First-principles data

| compound | space group | case | method | remark | magnetic moment [μB/atom] |
|---|---|---|---|---|---|
| Na2NiCl4 | I41/amd | +4.5% equibiaxial strain in (001), other strain components zero | DFT-PBEsol | - | 0.3 |
| FeIr3 | Pm-3m | - | DFT (r2SCAN) | not the ground state | 0.9 |